Calculated properties

ordered Cs0.5K2.5P [P3m1, #156] was studied in GGA-PBEsol, where its min. optical phonon freq. at Γ (imag. as negative) equals 45.52 cm-1.